MACE-MPA-0 (machine-learned potential) gives CuTe4Zn3 in P-43m, #215 ((110) in-plane biaxial strain of -2%) a lowest q = 0 optical phonon frequency ν_opt (minus sign if imaginary) of 46.07 cm-1.